{"compound": "w-AlN", "system": "ruthenium substituting for aluminum, charge +2, spin 1/2, about Cs symmetry, nucleus: Al with 4 N at 1.85 to 2.01 Å, 3.03 Å from the atom with the most spin", "method": "DD-PBE0 on HSE06 geometries", "remark": "the isotropic part lacks core polarization", "²⁷Al Fermi contact coupling A_iso [MHz]": 18.3, "axial part b of the aluminum-27 hyperfine interaction (A∥ = A_iso + 2b) [MHz]": 3.21}